First-principles data

* MgSnP [C2/m]: r²SCAN+rVV10 DOS at EF 0.002 per eV per atom
* Sc4NiPd3 [#123]: r2SCAN meta-GGA NN Sc–Ni separation 2.76 Å, NN Sc–Pd separation 2.83 Å
* Mg8RhAg2 [#12]: r2SCAN meta-GGA resistivity–mean free path product along the worst axis 17.4 ×10⁻¹⁶ Ω m²
* Sr2NpO4 [#55]: r²SCAN shifted to the HSE06 gap photon energy at which the direct absorption coefficient reaches 1 μm⁻¹ 3.41 eV, calculated optical absorption onset relative to Eg 0.19 eV, photon energy at which the direct absorption coefficient reaches 10 μm⁻¹ 3.48 eV, direct absorption coefficient at 589 nm 0.00 per μm, limiting efficiency of a 0.5-micrometre-thick solar cell based on the direct absorption spectrum 1.8 %
* NaTl2IrCl6 [Fm-3m]: r²SCAN+rVV10 EFG Vzz (Na) 0.00 ×10²¹ V/m², EFG Vzz (Tl) 0.00 ×10²¹ V/m², EFG Vzz (Ir) 0.00 ×10²¹ V/m², EFG Vzz (Cl) 18.4 ×10²¹ V/m², ηQ(Cl) 0.00, Cl quadrupolar coupling magnitude 36.3 MHz
* CoSnS [#14]: r2SCAN meta-GGA C11 234 GPa, C12 65.0 GPa, C13 54.8 GPa, C22 259 GPa, C23 54.8 GPa, C33 235 GPa
* K2NiF6 [#225]: r²SCAN+U shifted to the HSE06 gap photon energy at which the direct absorption coefficient reaches 10 μm⁻¹ 4.94 eV, direct absorption coefficient at 589 nm 0.00 per μm, limiting efficiency of a 0.5-micrometre-thick solar cell based on the direct absorption spectrum 0.0 %
* Gd2MgTl [Fm-3m]: r2SCAN meta-GGA DOS at EF 0.17 per eV per atom
* AuSb2Se [#12]: r2SCAN meta-GGA calculated E_gap with SO coupling 0.00 eV
* Sc6AuAs2Se3 [#12]: r2SCAN meta-GGA lightness in the CIE L*a*b* color space 62, color coordinate a* 0.00, yellowness (b*) -2, CIELAB chroma C* 2
* KBa2IO6 [#148]: r2SCAN meta-GGA atomic volume 16 Å^3/atom
* NaTlCaF6 [P42nm]: HSE06 hybrid DFT calculated direct gap Eg^dir 5.79 eV, calculated E_gap with SO coupling 5.68 eV, calculated lowest direct energy gap with spin–orbit effects 5.78 eV
* Al5Sb3Po3 [#25]: r²SCAN+rVV10 enthalpy of formation -0.2 eV per atom
* Ca4Ni3Cu [#25]: r2SCAN meta-GGA spectral width of the hyperbolic regime 0.00 eV, interband ε2 averaged over 800–2500 nm 28
* Cr3GaC [#221]: r2SCAN meta-GGA (remark: metallic, and in good metals electrons carry most of the heat) B/G 1.14, longitudinal sound velocity vL 6.97 km s⁻¹, transverse sound velocity 4.43 km s⁻¹, Debye sound velocity vD 4.87 km s⁻¹, Debye temperature (ΘD) 628 K, minimal lattice thermal conductivity (k_min) 1.6 W m⁻¹ K⁻¹
* K3Cu2Cl6 [#71]: HSE06 hybrid DFT largest magnitude of the magnetisation integrated over one Cu-centred atomic sphere 0.31 Bohr magnetons